Simulation summary

We ran transition-state theory on HSE06-D3(BJ)//r²SCAN+rVV10 on the reaction [C4H9O3P]H* + RuO4 → [C4H9O3P]ORuO2(OH)* at a full inhibitor layer of butylphosphonic acid (bound by BuPO3H2 + OH* → PC4H10O3* + H2O; 3.4 per nm²), less one molecule per cell, on amorphous SiO2 with 4.1 OH per nm² (1.45 nm² cell, gas at 10 Pa) (remark: not checked against measurements; its electronic state is in doubt; one patch of a glass that a learned potential made; the slab has a lower form; with estimated vibrations) and found that its log10 of the net turnover frequency in s⁻¹ at 150 °C, neglecting competing reactions is -4.5, its log10 of the net turnover frequency in s⁻¹ at 250 °C, neglecting competing reactions is -3.5 and its log10 of the net turnover frequency in s⁻¹ at 350 °C, neglecting competing reactions is -2.8.